First-principles data

[r²SCAN] triclinic Mg8Ni3Mn2O13 (P1, no. 1): elastic shear modulus = 112 GPa, tensile modulus = 277 GPa
[r²SCAN] pyrite-type SiN2: elastic shear modulus = 369 GPa, tensile modulus = 820 GPa
[r²SCAN+rVV10] cubic SbTe (Fm-3m, no. 225): elastic shear modulus = 11 GPa, tensile modulus = 32 GPa
[PBEsol] hexagonal Sc2TlC (P63/mmc, no. 194): elastic shear modulus = 55 GPa, tensile modulus = 137 GPa
[r²SCAN] cubic Cu3S4 (Fd-3m, no. 227): elastic shear modulus = 20 GPa, tensile modulus = 57 GPa
[r²SCAN] LiThAgAs2 (P3m1): elastic shear modulus = 39 GPa, tensile modulus = 100 GPa
[r²SCAN] cubic Ta6GeSb (Pm-3, no. 200): elastic shear modulus = 78 GPa, tensile modulus = 208 GPa
[r²SCAN] hexagonal Re3Ru2OsB9 (P63mc, no. 186): elastic shear modulus = 241 GPa, tensile modulus = 586 GPa